Simulation summary

AuGa2 [P4/mmm] by PBE (remark: doubtful) -> average v_F 9.656 10⁵ m/s
NbMo2 [P-3m1] by WC (remark: doubtful) -> average v_F 7.383 10⁵ m/s